Calculations on fluorite CaF2(111) on top of tetragonal ScPO4(100) with r2SCAN+rVV10 yield an interface separation energy of 0.954 J/m², a minimum interfacial distance of 1.97 Å and an interface dipole potential of -0.698 eV.